Calculated properties

| compound | theory | remark | 0 K thermochemical threshold energy [eV] |
|---|---|---|---|
| the gas-phase ion-pair formation e⁻ + Pt(MeCp)Me2 → Pt(MeCp)Me⁺ + CH3⁻ + e⁻ | r2SCAN-D4//ωB97X-D3(BJ) | not checked against measurements | 9.33 |
| PH3⁺ + YCl3 + 2e⁻ fragmentation channel of gas-phase YCl3(PH3) under electron impact | r2SCAN-D4//ωB97X-D3(BJ) | not checked against measurements | 10.51 |
| the gas-phase dissociative ionization e⁻ + Co(EtCp)H → Co(EtCp)⁺ + H + 2 e⁻ | B2GP-PLYP-D3(BJ)//ωB97X-D3(BJ) | not checked against measurements | 9.51 |
| the gas-phase dissociative electron attachment e⁻ + AgCp → Ag + Cp⁻ | ωB97M-V//ωB97X-D3(BJ) | not checked against measurements | -0.22 |